{"compound": "Ru(CO)3 + F⁺ + 2e⁻ channel in the electron ionization of gas-phase RuF(CO)3", "method": "CCSD(T)//ωB97X-D3(BJ)", "remark": "not checked against measurements", "thermochemical threshold energy at 0 K [eV]": 21.50}
{"compound": "gas-phase dissociative ionization e⁻ + InMePh → InPh + CH3⁺ + 2 e⁻", "method": "ωB97M-V//ωB97X-D3(BJ)", "remark": "not checked against measurements", "thermochemical threshold energy at 0 K [eV]": 10.82}
{"compound": "dissociation of an isolated ZrCl4(CO) molecule into ZrCl3(CO) and Cl⁻ upon capture of a free electron", "method": "ωB97M-V//ωB97X-D3(BJ)", "remark": "not checked against measurements", "thermochemical threshold energy at 0 K [eV]": 0.94}
{"compound": "dissociation of an isolated SiH2Cl molecule into SiH2 and Cl⁻ upon capture of a free electron", "method": "r2SCAN-D4//ωB97X-D3(BJ)", "remark": "not checked against measurements", "thermochemical threshold energy at 0 K [eV]": 0.47}
{"compound": "gas-phase dissociative ionization e⁻ + AlEt2Cl → AlEtCl + C2H5⁺ + 2 e⁻", "method": "CCSD(T)//ωB97X-D3(BJ)", "remark": "not checked against measurements", "thermochemical threshold energy at 0 K [eV]": 11.38}
{"compound": "CH2Br + H⁺ + 2e⁻ channel in the electron ionization of gas-phase CH3Br", "method": "PBE0-D3(BJ)//ωB97X-D3(BJ)", "thermochemical threshold energy at 0 K [eV]": 17.75}
{"compound": "CF2BrCF2⁺ + F + 2e⁻ channel in electron ionization of gaseous C2F5Br", "system": "parent molecule: bromopentafluoroethane", "method": "CCSD(T)//ωB97X-D3(BJ)", "thermochemical threshold energy at 0 K [eV]": 14.10}
{"compound": "dissociative electron attachment to gas-phase ZrH4 yielding ZrH3⁻ + H", "method": "ωB97M-V//ωB97X-D3(BJ)", "remark": "not checked against measurements; a ground state's spin is unsure", "thermochemical threshold energy at 0 K [eV]": 2.35}
{"compound": "gas-phase DEA reaction e⁻ + BS → B⁻ + S", "method": "r2SCAN-D4//ωB97X-D3(BJ)", "remark": "not checked against measurements", "thermochemical threshold energy at 0 K [eV]": 5.54}
{"compound": "the gas-phase dissociative ionization e⁻ + SiCpMe3 → SiCpMe2 + CH3⁺ + 2 e⁻", "method": "PBE0-D3(BJ)//ωB97X-D3(BJ)", "remark": "not checked against measurements", "thermochemical threshold energy at 0 K [eV]": 13.76}
{"compound": "gas-phase dissociative electron attachment e⁻ + SiH2Me2 → SiH2Me + CH3⁻", "method": "PBE0-D3(BJ)//ωB97X-D3(BJ)", "remark": "not checked against measurements", "thermochemical threshold energy at 0 K [eV]": 3.77}
{"compound": "ion-pair production in the gas phase (e + RuHCl3 → RuCl3⁺ + H⁻ + e)", "method": "r2SCAN-D4//ωB97X-D3(BJ)", "remark": "not checked against measurements; a ground state's spin is unsure", "thermochemical threshold energy at 0 K [eV]": 10.88}
{"compound": "gas-phase dissociative electron attachment e⁻ + InCl2(OtBu) → InCl(OtBu)⁻ + Cl", "method": "PBE0-D3(BJ)//ωB97X-D3(BJ)", "remark": "not checked against measurements", "thermochemical threshold energy at 0 K [eV]": 0.79}
{"compound": "ion-pair production in the gas phase (e + HfHCl3 → HfCl3⁺ + H⁻ + e)", "method": "ωB97M-V//ωB97X-D3(BJ)", "remark": "not checked against measurements", "thermochemical threshold energy at 0 K [eV]": 10.30}
{"compound": "ion-pair production in the gas phase (e + TiCl4(NH3) → TiCl3(NH3)⁺ + Cl⁻ + e)", "method": "B2GP-PLYP-D3(BJ)//ωB97X-D3(BJ)", "remark": "not checked against measurements", "thermochemical threshold energy at 0 K [eV]": 7.05}
{"compound": "gas-phase dissociative electron attachment e⁻ + SiMeCl3 → SiMeCl2⁻ + Cl", "method": "B2GP-PLYP-D3(BJ)//ωB97X-D3(BJ)", "remark": "not checked against measurements", "thermochemical threshold energy at 0 K [eV]": 2.61}
{"compound": "the gas-phase dissociative electron attachment e⁻ + SbCl2(NMe2) → SbCl2 + NMe2⁻", "method": "r2SCAN-D4//ωB97X-D3(BJ)", "remark": "not checked against measurements", "thermochemical threshold energy at 0 K [eV]": 1.77}
{"compound": "the gas-phase dissociative electron attachment e⁻ + Hdmamp → CH3C(CH2)(CH3)OH + NMe2⁻", "system": "parent molecule: 1-dimethylamino-2-methyl-2-propanol", "method": "r2SCAN-D4//ωB97X-D3(BJ)", "remark": "not checked against measurements", "thermochemical threshold energy at 0 K [eV]": 2.55}
{"compound": "gas-phase dissociative ionization e⁻ + GeF(dmamp) → GeF + dmamp⁺ (rearranged) + 2 e⁻", "system": "dmamp: 1-dimethylamino-2-methyl-2-propoxo", "method": "B2GP-PLYP-D3(BJ)//ωB97X-D3(BJ)", "remark": "not checked against measurements", "thermochemical threshold energy at 0 K [eV]": 9.47}
{"compound": "the gas-phase dissociative ionization e⁻ + BCl(PH3) → B(PH3) + Cl⁺ + 2 e⁻", "method": "r2SCAN-D4//ωB97X-D3(BJ)", "remark": "not checked against measurements; a ground state's spin is unsure; the neutral has a lower form", "thermochemical threshold energy at 0 K [eV]": 17.62}
{"compound": "gas-phase dissociative electron attachment e⁻ + Ru(allyl)Cl(CO)3 → RuCl(CO)3 + allyl⁻", "method": "PBE0-D3(BJ)//ωB97X-D3(BJ)", "remark": "not checked against measurements", "thermochemical threshold energy at 0 K [eV]": 2.08}
{"compound": "ion-pair production in the gas phase (e + RuO(OH) → Ru(OH)⁺ + O⁻ + e)", "method": "r2SCAN-D4//ωB97X-D3(BJ)", "remark": "not checked against measurements; a ground state's spin is unsure", "thermochemical threshold energy at 0 K [eV]": 11.57}
{"compound": "gas-phase dissociative electron attachment e⁻ + CoCp(N2) → CoCp⁻ + N2", "method": "ωB97M-V//ωB97X-D3(BJ)", "remark": "not checked against measurements; a structure keeps a stray imaginary mode", "thermochemical threshold energy at 0 K [eV]": 0.22}
{"compound": "the gas-phase dissociative ionization e⁻ + Fe(CO)4 → Fe(CO)3 + CO⁺ + 2 e⁻", "method": "CCSD(T)//ωB97X-D3(BJ)", "remark": "not checked against measurements; a ground state's spin is unsure; spin-contaminated", "thermochemical threshold energy at 0 K [eV]": 15.60}